Simulation summary

clean Si(001)-2×1, calculated in a cell of four dimers, reaction SiH2Cl2(g) → SiH2Cl* + Cl* (dissociative adsorption; the two halves go to facing atoms of two dimer rows) at whichever two nearby dimer atoms give the lowest path (bare Si and bare Si), 1.18 nm² cell by r2SCAN+rVV10 (remark: not checked against measurements) -> precursor-state adsorption energy before reaction (negative = bound) -0.45 eV, energy of reaction from isolated reactants to product, at the best site identified -2.38 eV